First-principles data

Compound	Space group	Method	μ_spin(Gd) [Bohr magnetons]
GdIr2	Fd-3m	r2SCAN+D4	7.11
Gd5Si3	P6_3/mcm, #193	optB88-vdW	7.10
perovskite gadolinium scandium oxide	-	HSE	6.86
GdCd4O(BO3)3	Cm	r2SCAN+D3	6.84